First-principles data

Q: What does HSE06 hybrid DFT give for a Cu$_{Ti}$ center in rutile titanium(IV) oxide (charge -1, spin 1, about D2h symmetry, nucleus: Ti with 6 O at 1.92 to 2.00 Å, 3.54 Å from the atom with the most spin, mean of 4 alike) (remark: hardly checked against measurements for such a metal)?
A: The isotropic part of the ⁴⁷Ti hyperfine tensor is -0.30 MHz and the titanium-47 axial hyperfine parameter b, defined by A∥ = a + 2b is -0.24 MHz.

Q: What does r2SCAN on HSE06 geometries give for a nearest-neighbor Ti$_{Hf}$–V$_{O}$ pair in m-hafnium dioxide (charge 0, spin 1, on the O site with 3 Hf at a mean 2.08 Å, about C1 symmetry, nucleus: Ti with 6 O at 2.04 to 2.26 Å, part of the defect and with the most spin) (remark: transition-metal guests' couplings missed their lab check; much of the isotropic part may be the PAW potential's error; the orbital term is left out, and may be large; in a test radical the isotropic part was over 25% off the all-electron value)?
A: The isotropic part of the ⁴⁷Ti hyperfine tensor is -4.81 MHz.

Task: estimate the HSE06 hybrid DFT result for a Ti$_{i}$ center in 4H-carborundum (space group P6$_{3}$mc) (4H polytype, charge +3, spin 1/2, about Cs symmetry, nucleus: Ti with 6 C at 1.96 to 2.42 Å and 6 Si at 2.23 to 2.54 Å, part of the defect and with the most spin) (remark: transition-metal guests' couplings missed their lab check; much of the isotropic part may be the PAW potential's error; the orbital term is left out, and may be large).
Answer: isotropic part of the ⁴⁷Ti hyperfine tensor 25.0 MHz

Task: estimate the PBEsol on HSE06 geometries result for a Ti$_{i}$ center in elemental silicon (Si) (charge +2, spin 1, about C3v symmetry, nucleus: Ti with 10 Si at 2.48 to 2.81 Å, part of the defect and with the most spin) (remark: transition-metal guests' couplings missed their lab check; much of the isotropic part may be the PAW potential's error; the orbital term is left out, and may be large).
Answer: isotropic part of the ⁴⁷Ti hyperfine tensor 9.82 MHz

Task: estimate the PBEsol on HSE06 geometries result for Ti on In's site next to interstitial O in bixbyite In2O3 (space group Ia-3) (charge 0, spin 1/2, on the In site with 6 O at a mean 2.19 Å, about C1 symmetry, nucleus: Ti with 7 O at 1.85 to 2.23 Å, part of the defect, 1.85 Å from the atom with the most spin) (remark: transition-metal guests' couplings missed their lab check; this charge is never the stable one; much of the isotropic part may be the PAW potential's error; the orbital term is left out, and may be large).
Answer: isotropic part of the ⁴⁷Ti hyperfine tensor 3.12 MHz

Task: estimate the DD-PBE0 on HSE06 geometries result for Ti on Si's site next to interstitial H in β-Si3N4 (space group P63/m) (charge 0, spin 1/2, about Cs symmetry, nucleus: Ti with 5 N at 1.91 to 2.54 Å and 1 H at 2.32 Å, part of the defect and with the most spin) (remark: transition-metal guests' couplings missed their lab check; much of the isotropic part may be the PAW potential's error; the orbital term is left out, and may be large).
Answer: isotropic part of the ⁴⁷Ti hyperfine tensor 39.9 MHz

Q: What does HSE06 hybrid DFT give for a Ti$_{Hf}$ center in hafnium zirconate (HfZrO$_{4}$) (space group Pc) (polar orthorhombic phase, Hf and Zr in alternate (001) planes, charge -2, spin 1, about C1 symmetry, nucleus: Ti with 7 O at 2.15 to 2.41 Å, part of the defect and with the most spin) (remark: transition-metal guests' couplings missed their lab check; much of the isotropic part may be the PAW potential's error; the orbital term is left out, and may be large)?
A: The isotropic part of the ⁴⁷Ti hyperfine tensor is 41.3 MHz.

Q: What does DD-PBE0 on HSE06 geometries give for a V$_{Ti}$ center in antiferrodistortive strontium titanium oxide (charge -1, spin 1/2, about C1 symmetry, nucleus: Ti with 6 O at 1.78 to 2.39 Å, 3.39 Å from the atom with the most spin) (remark: this charge is never the stable one; the state is in doubt; some of the distortion may be the host's own)?
A: The isotropic part of the ⁴⁷Ti hyperfine tensor is -0.32 MHz, the titanium-47 axial hyperfine parameter b, defined by A∥ = a + 2b is -0.91 MHz, the e²qQ/h of ⁴⁷Ti is 40.9 MHz and the integrated spin magnetization in the atom's Voronoi volume is 0.005 electrons.

Q: What does DD-PBE0 on HSE06 geometries give for a Ti$_{i}$ center in gallium mononitride (GaN) (charge +1, spin 3/2, about C3v symmetry, nucleus: Ti with 6 N at 2.18 to 2.38 Å and 6 Ga at 2.34 to 2.56 Å, part of the defect and with the most spin) (remark: transition-metal guests' couplings missed their lab check; the ground state is unsure; much of the isotropic part may be the PAW potential's error; the orbital term is left out, and may be large)?
A: The isotropic part of the ⁴⁷Ti hyperfine tensor is 22.8 MHz.